Computed values

According to PBEsol, a Re_Al center (site 2 of 3) in WAl₅ (P6₃22) (2.5% Re-doped) has a density of states within about 0.4 eV of the Fermi level of 0.226 states/eV per atom.
According to r²SCAN, a Zr_Al center in D03-ordered triiron aluminide (1 out of 8) has a lattice constant a of 5.836 Å, a mean distance from the doped site to its 8 nearest neighbours of 2.575 Å and a change in volume per atom of 2.632 %.
At the HSE06 level, an In_Ag center in beta-silver aluminum oxide (1 out of 8) shows a computed widest gap near the Fermi level of 1.769 eV and a computed gap between filled and empty levels of 1.769 eV. In the lab, undoped AgAlO2 (orthorhombic β, Pna21) shows a band gap of 2.95 eV.
According to SevenNet-0+D3(BJ) (machine-learned potential), ordered Zn₀.₆Cd₀.₄S₀.₈Se₀.₂ (P1) has a volume of 22.2 Å³/atom.
According to r²SCAN+SOC, the (112̄0) surface plane of Sc₄Ir₂Si (R3̄m) (film thickness 11.3 Å) has a density of states within about 0.2 eV of the Fermi level of 0.590 states/eV per atom.
According to r²SCAN, an In_V center in Y₂V₂O₇ (Fd3̄m) (1 out of 8) has a lattice constant a of 10.05 Å, a mean distance from the doped site to its 6 nearest neighbours of 2.116 Å and a change in volume per atom of 1.720 %.
At the AM05 level, the (100) surface plane of SrLa₂Sn₂ (P4/mbm) (film thickness 4.5 Å) shows a computed band gap of 0.00 eV.
At the HISS level, the (001) surface of BiInS3 (Pnma) (6.5 Å film) shows an electron affinity of 3.76 eV.
According to r²SCAN+D3(BJ)-ATM, a V_Si⁰ center in LuCu₂Si₂ (I4/mmm) (25-atom host supercell) has a density of states within about 0.4 eV of the Fermi level of 0.275 states/eV per atom.
According to r²SCAN, V substituting for Ti in Ti2C (I41/amd) (1 in 16) has a density of states within about 0.4 eV of the Fermi level of 0.515 states/eV per atom.
According to r²SCAN, the (100) surface plane of Fe₂CoPdNi₂ (C2/m) (film thickness 7.5 Å) has a density of states within about 0.2 eV of the Fermi level of 0.769 states/eV per atom, a spin polarisation near the Fermi level of -58.28 % and a largest spin moment on one atom of 3.240 μB.
According to HISS+SOC, the (001) surface plane of AgS₂ (Pa3̄) (film thickness 12.2 Å) (remark: doubtful: it includes the strain energy of another functional's geometry) has a surface energy of 0.23 J/m2.
According to r²SCAN, TaNbAs2Se2 (C2/c) has a volume of 19.0 Å³/atom.
At the PBEsol level, the (11-20) surface of Ir3Co (R-3m) (8.0 Å film) shows a mean distance to the nearest neighbour of 2.520 Å, a distance between the film's outermost nuclei of 6.492 Å and a shortest distance between two atoms of 2.421 Å.
At the LDA level, a Sb_Mg center (site 1 of 3) in K₂Mg₃SiP₄ (C2) (1 out of 9) (remark: doubtful: it includes the strain energy of another functional's geometry) shows a substitution energy of 3.12 eV.
According to HISS, the (100) surface plane of NbNi₂Si₂ (I4/mmm) (film thickness 5.4 Å) has a work function of 4.86 eV.